Crystal & System & Method & Remark & Ionization potential change ΔI compared with the bare slab (bulk valence band top to vacuum level, both faces averaged) [eV] \\
\hline
slab model of the orthorhombic Pca21 Hf$_{0.5}$Zr$_{0.5}$O$_2$ (101) surface (free-standing, 8 cation layers) & c-axis polarization, alternating hafnium and zirconium planes, H$_2$O uptake of 1 per 37 Å² per side & one-shot HSE06 on r²SCAN+rVV10 orbitals and geometries & not checked against measurements; it may have no barrier to the lower form; sensitive to the arrangement of H; only metastable & 0.27 \\
a free-standing (101) film of 5 cation layers cut from tetragonal (P42/nmc) ZrO2 & indexed on a 3.6 × 3.6 × 5.2 Å cell, with 5 H2O taken up on each face per 45 Å² cell & one-shot HSE06 on r²SCAN+rVV10 orbitals and geometries & not checked against measurements; some molecules are loosely bound and turn easily; sensitive to the arrangement of H & -1.60 \\